{"formula": "monoclinic Ag2SeTe2", "sg": "#12", "xc": "DFT-HSE06", "cell volume per atom [Å³ per atom]": 26}
{"formula": "LuCuO2", "sg": "P63/mmc", "xc": "optB88-vdW", "cell volume per atom [Å³ per atom]": 15}
{"formula": "tetragonal Ag3BiTe4", "sg": "#139", "xc": "PET-OMat-S (machine-learned potential)", "C44 [GPa]": 9.35, "VRH Poisson's ratio": 0.348, "polycrystalline longitudinal sound velocity [km/s]": 3.105, "transverse elastic wave velocity in the polycrystal [km/s]": 1.498, "Debye characteristic temperature from elastic data [K]": 165.6}
{"formula": "ferroselite (FeSe2)", "case": "biaxially strained by +2% in the (010) plane", "xc": "DFT-r2SCAN", "distance from selenium to the furthest atom in its first coordination sphere [Å]": 2.562, "strain along the (010) plane normal [%]": -0.505}
{"formula": "chalcopyrite AuInTe2", "case": "in the unit cell of AgInTe2", "xc": "DFT-PBEsol", "remark": "without LO-TO splitting", "highest optical phonon frequency at Γ [cm^-1]": 161}
{"formula": "Rb2SrOsO6", "sg": "Fm-3m", "case": "on the lattice of K2SrOsO6", "xc": "DFT-PBEsol", "lowest ω_opt(Γ) (< 0 if imaginary) [cm^-1]": 64.08}
{"formula": "cubic Al2MnV", "sg": "#216", "case": "ε_[110] = -1%, uniaxial", "xc": "PET-OMat-S (machine-learned potential)", "remark": "without LO-TO splitting", "highest optical phonon frequency at Γ [cm^-1]": 402}
{"formula": "Sc2In3AlN6", "sg": "Cmmm", "xc": "EV93", "electron band mass [mₑ]": 0.15}
{"formula": "monoclinic MgSe2Te2Zn3", "sg": "#5", "xc": "PBEsol+D3(BJ)", "harmonic mean of the directional hole effective masses [mₑ]": 0.291}
{"formula": "hexagonal Mg2ScZn6", "sg": "#191", "xc": "r²SCAN+D3(BJ)-ATM", "formation energy from the elements [eV atom⁻¹]": -0.2}
{"formula": "rhombohedral Al2Ga2InSb5", "sg": "#160", "xc": "DFT-PBEsol", "cell volume per atom [Å³ per atom]": 30}
{"formula": "trigonal CaMg6Sb6Sr2", "sg": "#162", "xc": "vdW-DF2", "formation energy from the elements [eV atom⁻¹]": -0.8}